Within r2SCAN+rVV10, dicobalt hexacarbonyl tert-butylacetylene adsorbed on Ge(100)-(2×1), with one Cl on each dimer atom (coverage 0.78 per nm², intact) is found to have a sum of the net atomic Bader charges over the adsorbate of 0.01 e and a vacuum-level change caused by the adsorbate of 0.20 eV.

Within DD-r2SCAN, Ge on Al's site next to Mg on Al's site in α-Al2O3 (R-3c) (in its lowest form at each charge) (remark: the supercell may bias an open shell's anisotropy; not checked against measurements) is found to have a lowest principal value of the defect elastic dipole, q = +1, Fermi energy at the valence-band maximum (expansion positive) of 5.6 eV, a middle of the three eigenvalues of the elastic dipole P, charge state q = +1, Fermi level pinned at the VBM, P > 0 for expansion of 10.2 eV and a largest elastic dipole eigenvalue at charge +1, Fermi energy at the valence-band maximum (positive if the lattice expands) of 17.2 eV.

Within DFT-r2SCAN, interstitial B in alpha-quartz SiO2 (P3221) (net spin 0 μB at charge +1 and 1 μB at charge 0, in a metastable form at charge 0) (remark: one charge is never the lowest (negative U); from an extrapolated curve; such barriers missed their lab check, and real ones can be far lower) is found to have a classical electron capture barrier at charge +1 from the configuration coordinate diagram of 0.09 eV, a nonradiative electron capture barrier in the Marcus approximation, charge state +1 before capture of 0.09 eV and an activation barrier for capture of a hole at charge 0, Marcus model of 2.39 eV.

A surface N atom (bonded to 2 H and Al, and to Al of the adsorbate; 0.1 Å above the adsorbate-free surface's top heavy atom; one of 2 alike) beside intact adsorbed AlCl3 on AlN(10-10), with one NH2 on each top Al and one H on each top N (coverage 1.08 per nm²) was studied in r2SCAN+rVV10, where its N-H bond distance equals 1.02 Å, its N-Al bond distance equals 1.92 Å and its N–Al(ads) bond length equals 1.96 Å.

Within RPBE//rev-vdW-DF2, *MoO2I2 → *MoO2I + *I on Mo(321) predosed with iodine to 5.4 atoms nm⁻² (1.11 nm² cell) (remark: the saddle has no imaginary mode on a rigid slab; the layer rearranges into a higher form than its reference, and a lower one may exist) is found to have an ETS relative to the gas-phase reactant of 0.38 eV and a ΔΔE_TS (covered − clean, each vs. gas phase) of 5.04 eV.

A substitutional tungsten impurity at the gallium site in ZnInGaO4 (R3m) (ordered model, charge +3) was studied in HSE06 (partly with r2SCAN force constants) + T-matrix (remark: not checked against measurements; the defect's scattering is probably a little low; a charged defect's resonance can depend on the cell's size; the real, disordered material conducts heat much less well), where its f_res,min from the phonon scattering phase shifts, sharp or broad resonance equals 3.0 THz.

A complex of a substitutional silicon impurity at the hafnium site and a substitutional tungsten impurity at the hafnium site in monoclinic HfO2 (P21/c) (charge 0, spin 1, about C1 symmetry, nucleus: Si with 4 O at 1.65 to 1.72 Å, part of the defect, 3.65 Å from the atom with the most spin) was studied in DD-PBE0 on HSE06 geometries (remark: the isotropic part lacks core polarization), where its ²⁹Si a_iso equals -10.4 MHz and its anisotropic HF interaction constant b for ²⁹Si (defined by A∥ = a + 2b) equals -0.58 MHz.

Within TASK, O vacancy near the amorphous HfO2/amorphous Al2O3 interface (3.0 Å into the amorphous HfO2 from interface 1, at a site bonded to 3 Hf) (remark: one site in one model; not converged with the cell's size; a lower structure may be missing; the same calculation in HSE06 missed its lab check) is found to have a spacing of the (q/q−1) and (q+1/q) charge transition levels, U_eff = ε(q/q−1) − ε(q+1/q), at q = +1 of -0.25 eV.

polar orthorhombic (Pca21) Hf0.5Zr0.5O2 with Ba on 3.12% of the cation sites and W on 3.12% of the cation sites (stress-free, one quasi-random Hf15Zr15BaWO64 cell) was studied in r2SCAN+rVV10, where its effective CN of W equals 6.1, its average bond length of W equals 1.968 Å, its effective CN of O equals 3.3 and its average bond length of O equals 2.128 Å.

the CH3CH + O → CH2CH + OH reaction with all species adsorbed on Rh(100) was studied in rev-vdW-DF2 (remark: not checked against measurements), where its energy change of the surface reaction, each species adsorbed on its own equals -0.34 eV.

Within r2SCAN ΔSCF on r2SCAN+rVV10 geometries, a C atom (bonded to 2 H and 2 C; one of 2 alike) of intact adsorbed (di-sec-butylamino)silane on bare (111)-oriented copper surface (coverage 1.14 per nm²) (remark: its lab check passed, but had no case like this) is found to have a C 1s core-level binding energy relative to EF (calibrated against one experimental peak) of 284.64 eV.

O on N's site near the interface of SiO2 on Si3N4 (0.5 Å into the amorphous Si3N4 from interface 2, at a site bonded to 3 Si) was studied in TASK (remark: one site in one model; the same calculation in HSE06 missed its lab check), where its trap energy ET − EV for the +1/0 transition, with respect to the a-Si3N4 valence band equals 1.82 eV and its trap energy ET − EV for the 0/-1 transition, with respect to the a-Si3N4 valence band equals 2.36 eV.

The reaction N-H* + SiH3(NiPr2) → N-SiH3* + HNiPr2 (first ligand exchange) on Si(100)-(2×1), with one NH2 and one H on each dimer, and every NH2 on the same side of the row (1.18 nm² cell) was studied in RPBE//r2SCAN+rVV10 (remark: not checked against measurements), where its reactant adsorption energy (negative if bound) equals 0.47 eV, its E(separated products) − E(separated reactants) equals -0.11 eV, its reaction energy at the best site found, after byproduct desorption and relative to the separated reactants equals -0.19 eV, its ΔE_rxn from separated reactants to products still adsorbed on the surface equals 0.05 eV and its energy of desorption of the volatile reaction product equals -0.17 eV.

The ligand transfer F* + SiCl3(CH3) → Cl* + SiFCl2(CH3), which hands Cl to a top Al atom (originally bonded to 5 F) on α-AlF3(01-12) at its fivefold-coordinated site (1.92 nm² cell) was studied in ωB97M-V//r2SCAN+rVV10 (remark: not checked against measurements), where its relative energy of the most stable bound configuration found, referenced to the separated reactants equals -1.55 eV.

Within LDA on r2SCAN+rVV10 geometries, a freestanding (-111)-oriented monoclinic ZrO2 (P21/c) thin film with a thickness of 6 cation layers (bare, doped with 1 Zn for Zr and 1 O vacancy per 44 Å² cell, dopants in the outermost cation layer) (remark: the same calculation in r2SCAN+rVV10 missed its lab check) is found to have an E_seg, energy with the dopant at the segregated site minus that with it at the film center of -1.914 eV per Zn.

A Zn atom (neighbours O at 1.90, 1.95, 2.04 and 2.10 Å; nearest metal Zn at 3.03 Å) in amorphous 2:1:2 indium-gallium-zinc oxide (defect-free, quenched sample 5) was studied in LAK ΔSCF on r2SCAN geometries (remark: not checked against measurements; a learned potential made the glass), where its Zn 2p XPS binding energy shift vs. the mean over Zn atoms in the defect-free film equals 0.23 eV.

Within HSE06 on r2SCAN geometries, an H atom (neighbours Ga at 1.57 Å (which has 3 O), Zn at 2.01 Å (4 O); nearest O at 2.57 and 2.71 Å) at an O vacancy holding one H (charge -1; as H on metal; the missing O was bonded to 2 Ga and 1 Zn; nearest metals Ga at 1.7 Å, Zn at 2.0 Å, Ga at 2.5 Å, Zn at 3.0 Å and Ga at 3.1 Å) in amorphous oxide of Ga and Zn in the atomic ratio 2:1 (remark: such values missed their lab check, which had only other elements; a learned potential made the glass; metals trap two of the electrons) is found to have an electric quadrupole coupling constant C_Q of the ²H nucleus of 0.077 MHz and an asymmetry ηQ of the quadrupole coupling tensor of 0.22.

A complex of a substitutional calcium impurity at the zirconium site and a substitutional silicon impurity at the zirconium site in monoclinic ZrO2 (P21/c) (charge -1, spin 1/2, about C1 symmetry, nucleus: Ca with 7 O at 2.19 to 2.61 Å, part of the defect, 4.69 Å from the atom with the most spin) was studied in DFT-HSE06 (remark: this charge is never the stable one), where its quadrupole coupling constant e²qQ/h of ⁴³Ca equals -5.15 MHz, its asymmetry of the EFG tensor equals 0.58, its spin density integrated over the atom's Voronoi cell equals 0.005 electrons, its p-orbital spin population in the atom's PAW sphere equals 0.001 electrons and its d-orbital spin population in the atom's PAW sphere equals 0.002 electrons.

a t-Hf0.5Zr0.5O2 (110) slab in vacuum (P42/nmc, 6 cation layers) (indexed on a 3.6 × 3.6 × 5.2 Å cell, Hf and Zr in alternate planes, with 2 × (O added as a peroxide) on each face per 26 Å² cell) was studied in r2SCAN+rVV10 (remark: not checked against measurements; it may have no barrier to the lower form; only metastable), where its surface stress along the 5.06 Å cell edge (tensile positive) equals 7.80 N/m, its surface stress ⊥ 5.06 Å cell edge (+ tensile, − compressive) equals 8.38 N/m and its absolute shear surface stress along the 5.06 Å lattice vector equals 0.01 N/m.

Within rev-vdW-DF2, the elementary step CH2CHCHCO* → CH2CCHCO* + H* at the Al/Ru-terminated (110) surface of RuAl (remark: not checked against measurements) is found to have an energy change of the surface reaction, each species adsorbed on its own of -0.02 eV.

the sublimation Zn3(C5H12N3)3(Et)3(s) → Zn3(C5H12N3)3(Et)3(g) (C5H12N3 has SMILES CN(C)C(=[N-])N(C)C) (molecular crystal, space group P-1, 2 formula units per primitive cell) was studied in PBE0-D4//rev-vdW-DF2 (remark: the same calculation in rev-vdW-DF2 missed its lab check on differences between like compounds), where its static sublimation energy without vibrational contributions equals 145.4 kJ mol⁻¹, its enthalpy of sublimation at 298 K, estimated as the static sublimation energy minus 2RT equals 140.5 kJ mol⁻¹ and its D4 vdW part of the vibrationless sublimation energy equals 166.5 kJ mol⁻¹.

Within optB88-vdW//rev-vdW-DF2, the reaction SiHCl3* → SiHCl2* + Cl* on Si-terminated PtSi(011) (axes b < a < c) precovered with 3.8 CH3 per nm² (1.58 nm² cell) (remark: the same calculation in rev-vdW-DF2 missed its lab check on clean surfaces' barriers; the saddle is mainly another motion than the bond's breaking; the clean surface's value is doubtful; it binds differently on the clean surface) is found to have a ΔΔE_TS (covered − clean, each vs. gas phase) of -0.08 eV.

A free-standing 0.62 nm thick (010) film of TiSi2 (Fddd) (with a the shortest axis and c the longest, 9 atomic layers, both faces Si-terminated and cut 0.72 Å above the next Ti layer, with 4.9 H atoms/nm² adsorbed in an ordered layer on the top face, 300 K, current along [100]) was studied in DFT-r2SCAN (remark: not checked against measurements), where its Sharvin conductance per unit width equals 2.52 G₀/nm, its ballistic Landauer conductance per cross-sectional area G/A equals 0.316 ×10¹⁵ S/m², its ballistic conductance per unit area relative to bulk equals 0.473, its conductivity relative to bulk at the same constant relaxation time equals 0.262 and its ballistic conductance normalized to the clean-film value in the same crystallographic direction equals 0.627.

Within HSE06-D3(BJ)//r2SCAN+rVV10, the reaction Ti* + F* + HI(g) → TiI* + HF(g) at a top Ti atom (originally bonded to 4 O and 2 F) on fluorinated anatase TiO2(101) surface bearing 10.3 F per nm² (1.16 nm² cell) (remark: not checked against measurements) is found to have a reaction energy of the ligand uptake step of -0.01 eV.

The etch step *GaF + HCl(g) → *GaF-Cl + H (on 1 N), where Cl is shared with Ga (HCl splitting its H-Cl bond) on GaN(0001), with three F for every four top Ga atoms (at a site where one Ga atom starts bonded to F at 1.77, N at 1.95, N at 1.97, N at 1.97 Å, 1.05 nm² cell) was studied in r2SCAN+rVV10 (remark: not checked against measurements; other bonds change too; the polar slab has an unscreened field), where its reaction energy from the separated reactants to the product equals -1.10 eV.

Within DFT-HSE06, (V_N + O) near the interface of GaN(0001) with overlying HfO2 (1.5 Å into the GaN from interface 1, the Ga face, (0001), of GaN against HfO2) (remark: one site in one model; the defect moves or rebonds away from this site; includes a wider rearrangement of the stack; not checked against measurements) is found to have a ΔE_rxn for passivation at EF = (EC + EV)/2 of GaN (molecular O2 reservoir, negative = exothermic) of -3.06 eV and a passivation reaction energy (negative if exothermic) from H2O, releasing H2 (Fermi level at mid-gap of GaN) of -0.45 eV.

Within rev-vdW-DF2, a SnSe2-supported ZrSSe layer (Se-Zr-S bottom to top) under the AbC AbC → AbC BcA sliding transition (sites lettered from the bottom, anions in capitals, strained to a common lattice) (remark: not checked against measurements) is found to have a lattice const. of 3.772 Å, an electrostatic potential step change (top − bottom, in vacuum) of 54.6 mV and a magnitude of ΔP_2D/2 on switching (out-of-plane dipole per unit area) of 0.242 pC/m.

Within DFT-HSE06, interstitial-type H defect near the boundary of non-crystalline La2O3 on non-crystalline SiO2 (2.4 Å into the amorphous SiO2 from interface 1, bonded to 1 O at charge +1, bonded to 1 Si at charge -1) (remark: one site in one model) is found to have a total spin magnetisation in charge state -1 of 0.00 μ_B, a shortest bond distance from the H atom, to a neighbouring Si, charge state -1 of 1.481 Å and a net atomic charge on the H atom from IAO population analysis, charge state -1 of -0.19 e.

Within ωB97M-V//r2SCAN+rVV10, the reaction Ga(en)* + 3 F* → Ga vacancy + GaF3(en)(g) (en = ethylenediamine) at a top Ga atom (originally bonded to 5 F) on (01-12) GaF3 at the fivefold site (2.01 nm² cell) (remark: not checked against measurements) is found to have a desorption energy (E_des) of the etch product of 5.91 eV.

Within HISS, an O vacancy near the interface of nitrided SiO2 on 4H-SiC(11-20) (4.6 Å into the amorphous SiO2 from interface 1, at a site bonded to 2 Si, Fermi level at the VBM of 4H-SiC, against O2 molecules) (remark: one site in one model; not checked against measurements) is found to have an E^f (q = +2) of 5.14 eV, an E^f (q = +1) of 6.64 eV and an E^f (q = 0) of 5.72 eV.

Within r2SCAN ΔSCF, Al on Si's site next to Cl on C's site in 4H-SiC (P63mc) (4H polytype, charge +2, on the Si site with 4 C at 1.88 to 1.89 Å and the C site with 4 Si at 1.89 Å, atom: Cl with 3 Si at 2.27 Å and 1 Al at 2.38 Å, part of the defect) (remark: such values missed their lab check, which had only other elements) is found to have a ΔEB(Cl 2p) relative to Cl_C (q = +3) of -0.39 eV, an initial-state term of ΔEB(Cl 2p) (reference: Cl on the C site, defect charge +3) of -0.46 eV and a core-hole screening contribution to the Cl 2p binding-energy shift with respect to substitutional Cl_C with charge +3 of 0.07 eV.

The recoil ejection of W from the surface of bare W(100) (kick 25° from the outward normal at a random open azimuth to the W atom, which has 9 W-W bonds to the surface and is outermost, 0.80 nm² cell at 0 K) was studied in r2SCAN+rVV10 on r2SCAN geometries (remark: the same calculation in r2SCAN missed its lab check on differences between elements' cohesive energies; r2SCAN probably overstates the slab's magnetism; the free atom's calculated spin isn't the real one's), where its frozen-geometry removal energy E_rem of neutral W equals 8.21 eV.